DFT results

## Al2NiNb3N [No. 227]
r²SCAN results
reflectance at 450 nm: 49 %
reflectance at 550 nm: 50 %
reflectance at 633 nm: 54 %
reflectance at 650 nm: 54 %